Simulation summary

We ran LDA on a (010)-oriented ClCsO2Rb surface (Cm) (4.9 Å thick layer) and found that its work function is 3.96 eV.